First-principles data

1. Rb2SiAs2 (Ibam): G0W0@r2SCAN difference between the direct and fundamental band gaps (G0W0 from r2SCAN) 0.39 eV
2. cubic Ca₂ZnH₆ (Fm3̄m, #225), start: r²SCAN: G0W0@r2SCAN difference between the direct and fundamental band gaps (G0W0 from r2SCAN) 0.00 eV